Calculated properties

We ran rev-vdW-DF2//r2SCAN+rVV10 on the reaction HfCl4 → HfCl3* + Cl* on a-InGaZnO<sub>4</sub> with an OH site density of 6.9 sites/nm² (A = 1.16 nm² per cell) (remark: not checked against measurements; one patch of a glass that a learned potential made; other bonds change too; the slab has a lower form) and found that its reaction energy to the adsorbed products relative to the separated reactants (annealed surface) is -2.74 eV.

We ran transition-state theory on HSE06-D3(BJ)//r2SCAN+rVV10 on the etch step (*O)2(*S)SiF + HCl(g) → (*O)2SiClF + *SH (HCl breaking the Si-S back bond; S in place of one of the site's O neighbours) on α-cristobalite SiO<sub>2</sub>(101) surface with 4.9 single silanols/nm² (simulation cell of 1.63 nm²) (remark: r2SCAN+rVV10 missed its lab check on barriers) and found that its log10 of the reaction rate per free site in s⁻¹ from the gas phase at 1 Torr and 25 °C is -14.8, its log10 of the reaction rate per free site in s⁻¹ from the gas phase at 1 Torr and 250 °C is -7.3, its log10 of the reaction rate per free site in s⁻¹ from the gas phase at 1 Torr and 600 °C is -3.2, its log10 of the elementary-step rate constant in s⁻¹ from the adsorbed state at T = 25 °C is -10.6, its log10 of the elementary-step rate constant in s⁻¹ from the adsorbed state at T = 250 °C is -1.0 and its log10 of the elementary-step rate constant in s⁻¹ from the adsorbed state at T = 600 °C is 4.0.

When a substitutional Rh impurity at the Hf site (RhHf) in monoclinic HfO<sub>2</sub> (most stable configuration of each charge state) is calculated with DD-r2SCAN (remark: the supercell may bias an open shell's anisotropy; not checked against measurements), the slope of the defect formation energy versus biaxial strain in the (001) plane (tensile positive) for charge state 0 is 108 meV/% and the dE_f/dε (uniaxial stress ∥ [100], tensile ε > 0, q = 0) is 2 meV/%.

When the reaction Ru(chd)(CO)3 → Ru(chd)(CO)3* (between the inhibitors; Ru(chd)(CO)3 = tricarbonyl(1,3-cyclohexadiene)ruthenium) at a full inhibitor layer of 3-hexyne (bound by hexyne → C6H9* + ½ H2; 3.2 per nm²), less one molecule per cell, on bare Ru(0001) (1.57 nm² cell, gas at 10 Pa) is calculated with transition-state theory on rev-vdW-DF2//r2SCAN+rVV10 (remark: not checked against measurements; from a constrained structure, not a true saddle; other bonds change too; the inhibitors move aside, over an unknown barrier; the top may be a constrained point on the way into the layer; with estimated vibrations), the log10 of the site-normalised net rate (s⁻¹) at 150 °C, parallel reactions not considered is -6.2, the log10 of the site-normalised net rate (s⁻¹) at 250 °C, parallel reactions not considered is -5.7 and the log10 of the site-normalised net rate (s⁻¹) at 350 °C, parallel reactions not considered is -5.3.